DFT results

Formula & Symmetry & Case & Theory & Change of the net moment by a vacancy [μB] \\
\hline
LuInO3 & P63cm & neutral Lu vacancy & r²SCAN & 1 \\